When BN: monolayer hexagonal BN with 1 C, 1 N and 1 H added, structure 2cfa7b is calculated with r2SCAN, the energy change from the start is -0.63 eV.
When Si: silicon with 1 C and 2 Si added, structure ba9000 is calculated with PBEsol, the energy change from the start is -0.23 eV.
We ran PBEsol on WSe₂ monolayer with 3 Se removed and 1 Au, 1 F and 2 W added (configuration 649274) and found that its energy change from the start is 0.39 eV.
We ran r2SCAN on SiO2: α-quartz with 1 B, 1 Na and 1 H added, and 1 O removed, in charge state +2, structure b1a4ec and found that its energy change from the start is -4.12 eV.
When Al2O3: α-Al2O3 with 1 O and 1 H added, in charge state −1, structure c96ad6 is calculated with PBEsol, the energy change from the start is -1.26 eV.
When MgO: MgO with 2 B, 1 C and 2 O added, and 2 Mg removed, structure 004ffe is calculated with PBEsol, the energy change from the start is -0.30 eV.
We ran PBEsol on TiN: the TiN(001) surface with 1 Cl and 2 O added, and 1 N removed, structure 7060d8 and found that its energy change from the start is -4.06 eV.
When InP: InP with 1 Si and 2 H added, and 2 In removed, structure 032d8b is calculated with PBEsol, the energy change from the start is -0.10 eV.
We ran PBEsol on Ge: germanium with 1 As added and 2 Ge removed, in charge state +1, structure 83e9fd and found that its energy change from the start is -0.03 eV.
When MoS2: monolayer MoS2 with 3 O added, structure 72b878 is calculated with PBEsol, the energy change from the start is -5.37 eV.
We ran PBEsol on HfO2: monoclinic HfO2 with 1 Si and 2 H added, and 1 Hf and 1 O removed, in charge state −2, structure add84e and found that its energy change from the start is -2.53 eV.
We ran PBEsol on Ru: the Ru(0001) surface with 1 Cl, 1 O and 2 H added, structure 914c99 and found that its energy change from the start is -0.36 eV.
We ran PBEsol on GaN: the GaN(10−10) surface with 2 Cl and 1 H added, structure 4b3977 and found that its energy change from the start is 0.27 eV.
When MoSe2: monolayer MoSe2 with 3 O and 1 H added, and 1 Se removed, structure 40e873 is calculated with r2SCAN, the energy change from the start is -4.83 eV.
We ran PBEsol on SiC: 4H-SiC with 3 O added, structure 625188 and found that its energy change from the start is 2.65 eV.
We ran r2SCAN on ZrO2: monoclinic ZrO2 with 2 H added, structure e1e143 and found that its energy change from the start is -1.41 eV.